Co2Fe3(BO3)5(100) slab [C2/c, No. 15], on: cation by r2SCAN+U => adsorption energy of H2O on a metal or metalloid ion -1.03 eV, adsorption energy of NH3 on a metal or metalloid ion -1.40 eV, adsorption energy of H2O on a metal or metalloid ion less that of NH3 0.37 eV
ordered YMg0.5Cd1.5AsSe2 [Pm, No. 6] by r2SCAN+rVV10 => formation energy -1.2 eV per atom
Pt2ZrAl(10-12) slab [P63/mmc, No. 194] by PBEsol => work function 4.2 eV
PdCu4AuSb [I4/mmm, No. 139] by r2SCAN => magnetic moment 0.0 μB per atom
CsAg2VO4 [I-42m, No. 121] by r2SCAN+rVV10 => formation energy -1.7 eV per atom
CsTi2W8Si20N40 [Pm, No. 6] by r2SCAN => density 4.93 g/cm³, energy above competing phases 25 meV/atom, cohesive energy 6.19 eV/atom, states at Fermi level 0.07 per eV per atom
AgCu4I5 [I-4, No. 82] by r2SCAN => magnetic moment 0.0 μB per atom
PbFCl-type YOCl by r2SCAN+rVV10 => computed band gap 5.5 eV